Computed values

Task: estimate the r2SCAN+rVV10 result for the band of the bend of OH bonded to Si (mixed with the Si-O stretch of OH bonded to Si; 2 modes per cell) at the reacting site before the step O-SiMe3* + InMe3 → O-InMe2* + SiMe4 (earlier: SiMe3(NMe2) binds at O-H and loses NMe2 as HNMe2) on hydroxylated α-cristobalite SiO2(101) (single silanols, 4.9 OH/nm²) (1.6 nm² supercell).
Answer: contribution of the assigned motion to the band 43 %